We ran HSE06 on HfMn₄Nb₅Ru₂ (space group Imm2) (pair arrangement: intermediate) and found that its density of states within about 0.4 eV of the Fermi level is 0.274 states/eV per atom.

We ran PBEsol on Al₃LaS₆ (space group R3) and found that its hole mass (harmonic mean over directions) is 0.560 m_e and its highest zone-centre vibration of the computed cell is 380.4 cm⁻¹.

We ran SevenNet-l3i5+D3(BJ) (machine-learned potential) on CdISb (space group P2₁/m) (remark: doubtful: it relaxed to a cell whose proportions differ from the given one's by over 8%) and found that its shear modulus (Hill average) is 5.67 GPa, its Young's modulus (Hill average) is 15.21 GPa and its Poisson's ratio (Hill average) is 0.341.

We ran mBEEF on the (101) surface of CrNi₄ (space group I4/m) (slab thickness = 8.7 Å) and found that its calculated band gap is 0.00 eV.

We ran PET-OMat-S (machine-learned potential) on Ag₄AlAuCu₃ (space group Cm) and found that its transverse speed of sound in a polycrystal is 1.590 km/s and its elastic Debye temperature is 214.6 K.

We ran r2SCAN on Zr2PdSi2 (space group Immm) and found that its lattice constant a is 3.809 Å, its lattice constant b is 5.405 Å, its lattice constant c is 8.249 Å, its density is 6.747 g/cm³, its mean distance to the nearest neighbour is 2.557 Å and its shortest distance between two atoms is 2.372 Å.

When Hf2S3Se (space group Pm) is calculated with MGGAC, the hole mass (harmonic mean over directions) is 0.390 m_e.

When the (100) surface of CoScZr₂ (space group Pnma) (slab thickness = 12.3 Å) is calculated with LDA (remark: doubtful: it includes the strain energy of another functional's geometry), the surface energy is 2.04 J/m2.

We ran r2SCAN on substitutional manganese on the iron site in Cu₄FeS₄ (space group I4̄2m) (1/4 substitution) and found that its lattice constant a is 5.338 Å, its lattice constant c is 10.54 Å, its mean distance from the doped site to its 4 nearest neighbours is 2.305 Å and its change in volume per atom is 0.272 %.

When substitutional bismuth on the silicon site in A15 Nb₃Si (space group Pm3̄n) (doped with 12.5% bismuth) is calculated with LDA, the density of states within about 0.4 eV of the Fermi level is 1.057 states/eV per atom.

When Co₈Ni₄Pd₃Pt (space group P3m1) is calculated with PBEsol, the net magnetic moment is 1.08 μB/atom.

When the (001) surface of NbZr₂ (space group P4/nmm) (slab thickness = 11.3 Å) is calculated with PBEsol, the density of states within about 0.2 eV of the Fermi level is 1.555 states/eV per atom.

We ran r2SCAN on CdLaMg (space group Cmcm) and found that its volume is 26.3 Å³/atom.

We ran r2SCAN+rVV10 on the (10-10) surface of RhB (space group P63/mmc) (11.6 Å film) and found that its density of states within about 0.2 eV of the Fermi level is 0.186 states/eV per atom.

When Hf4C2AsSe (space group P-6m2) is calculated with HSEsol, the calculated band gap is 0.00 eV.

We ran HSE06 on a neutral silicon monovacancy in K₂SiH₆ (potassium hexahydridosilicate) (space group Fm3̄m) (calculated in a cell of 36 atoms) (remark: doubtful: the result may have an error that comes from the set-up or the analysis) and found that its mean outward shift of the defect site's first shell of neighbours is -0.752 Å.